InAlO₃ [P6₃/mmc] by r2SCANh => magnetic moment 0.00 μB/atom
(101̄1) In₂TeO₆ surface [P321] by r2SCAN+rVV10 (remark: may be polar) => surface energy 1.47 J/m2
PaPdGa₄Sn [P4/mmm] by DFT (r2SCAN) => formation energy -0.43 eV/atom
(0001) PbHg₂S₂O₆F₈ surface [P3̄] by r2SCAN+rVV10 => semilocal ionisation energy 8.27 eV, semilocal electron affinity 6.17 eV
Pb₂MgZn₇Sn₂O₈ [P1] by r2SCAN+rVV10 => density 6.85 g/cm³, energy above competing phases 114 meV/atom
NaMoNi₄Cu₂ [I4̄m2] by DFT (r2SCAN) => bulk modulus 55 GPa
Ti3BeGe4Sb2 [P4/nmm] by DFT (r2SCAN) => shear modulus 88 GPa, Young's modulus 210 GPa
YZrRe3Os [P-6m2], (0001) surface by DFT (r2SCAN) => surface energy 2.58 J/m2
Mg₂VN₃ [P1̄] by DFT (r2SCAN) => formation energy -1.09 eV/atom
Ga₃VO₇ [R3m] by a fit to the RPA's screening (on r2SCAN's bands) => inverse range of the screening 1.40 Å⁻¹
MgAl₂O₄ [I4₁/amd] by DFT (r2SCAN) => bulk modulus 204 GPa [experiment: MgAl2O4 (spinel, Fd-3m): bulk modulus = 196.9 GPa (single crystal, 298 K, adiabatic)]
FeCo7 [Fm-3m] by DFT (r2SCAN) => formation energy -0.01 eV/atom
La₈Ti₇IrNb₇WO₄₈ [P1] by r2SCANh => computed band gap 1.98 eV
orthorhombic LaFeO3 [Pnma] by r2SCAN+U => energy of a vacancy of O in a face 3.41 eV
Ni₈Pt₈B [I4/mmm] by DFT (r2SCAN) => largest atomic moment 0.99 μB, magnetisation 0.45 T, size of the spin polarisation at Fermi level 49 %, lead of parallel spins over the best other order 35 meV per magnetic atom
GdYSiO5 [P21/c] by r2SCAN+U, at the excited state's structure => depth of Ce³⁺'s 5d level below the conduction band 0.83 eV
Sr₃Fe₂O₆ [R3̄c] by r2SCAN+U => bulk modulus 120 GPa
Cs₄MgGa₂As₄ [I222] by HSE06+D3 => computed least direct gap 1.44 eV, computed band gap with spin-orbit coupling 1.25 eV, density 5.04 g/cm³, energy above competing phases 44 meV/atom
K₃Co₁₂Ge₂As₃₄ [C2/m] by DFT (r2SCAN) (remark: the magnetic order is undecided) => largest atomic moment 0.13 μB, magnetisation 0.01 T, size of the spin polarisation at Fermi level 47 %
Na₂Ba₂(O₂)₃ [C2/m] by DFT (r2SCAN) => bulk modulus 66 GPa
Cs₈PdI₆ [I4/mmm] by r2SCAN+rVV10 => magnetic moment 0.00 μB/atom
CsZr₂₈Se₃₀ [P6̄] by DFT (r2SCAN) => volume 21.2 Å³/atom
Be₂₆GeS₂₇ [F4̄3m] by DFT (r2SCAN) => density 2.42 g/cm³, energy above competing phases 51 meV/atom, cohesive energy 4.51 eV/atom
KMgAl₃N₄ [P1̄] by hybrid DFT (HSE06) => computed least direct gap 4.80 eV, density 3.11 g/cm³, energy above competing phases 38 meV/atom
Ho₂AlGe₂ [Immm] by DFT (r2SCAN) => formation energy -0.82 eV/atom
Mg2SnSiP4 [I-4] by DFT (r2SCAN) => volume 22.8 Å³/atom
(100) Ba₃Al₁₂S₂₀ surface [Pmn2₁] by DFT (r2SCAN) => surface energy 0.61 J/m2
(11̄1) Ag₂₃PbHgO₄(PO₄)₇ surface [P1] by DFT (r2SCAN) (remark: may be polar) => surface energy 0.51 J/m2
Hf3Sn [P63/mmc], (30-31) surface by DFT-PBEsol => work function 4.10 eV
Ni₇AlP [Pmmm] by DFT (r2SCAN) => volume 11.1 Å³/atom
CoCr₃Cl₁₂ [P2] by r2SCAN+U+rVV10 => volume 21.8 Å³/atom
LaVO₄ [I4₁/a] by r2SCAN+U => magnetic moment 0.00 μB/atom